Simulation summary

We ran DFT (PBEsol) on HgGaSbSe in R3m and found that its lowest zone-center optical phonon frequency (negative if imaginary) is 28.53 cm^-1.
When tetragonal Ag1 Ir6 Pt1 in P4/mmm is calculated with DFT (PBEsol), the lowest zone-center optical phonon frequency (negative if imaginary) is 90.90 cm^-1.
We ran DFT (PBEsol) on tetragonal Au1 Cs2 K3 O2 Te1 in P$\bar{4}$m2 and found that its lowest zone-center optical phonon frequency (negative if imaginary) is 23.59 cm^-1, its one-third of the trace of the high-frequency dielectric tensor is 3.594 and its long-wavelength refractive index n$_∞$ averaged over polarisation directions is 1.896.
We ran EAM (force field) on Ag7Cu in C2/m and found that its lowest zone-center optical phonon frequency (negative if imaginary) is 54.45 cm^-1.
We ran PET-OMat-S (machine-learned potential) on tetragonal Al1 Na1 Si1 in P4/nmm and found that its lowest zone-center optical phonon frequency (negative if imaginary) is 116.2 cm^-1.
We ran PET-OMat-S (machine-learned potential) on tetragonal Al6 Cr1 Ta1 in P4/mmm and found that its lowest zone-center optical phonon frequency (negative if imaginary) is 126.2 cm^-1.
When tetragonal Ni2 Pt1 Sc3 in P4/mmm is calculated with MACE-MPA-0 (machine-learned potential), the lowest zone-center optical phonon frequency (negative if imaginary) is 75.09 cm^-1.
When VMnGaC in P-6m2 is calculated with PET-OMat-S (machine-learned potential), the lowest zone-center optical phonon frequency (negative if imaginary) is 96.27 cm^-1.